{"formula": "NbPtS4", "sg": "No. 12", "xc": "PBE+D3(BJ)", "formation enthalpy [eV/atom]": -0.6}
{"formula": "InGa5Al2Se8", "sg": "No. 156", "xc": "PBE+D3(BJ)", "formation enthalpy [eV/atom]": -0.6}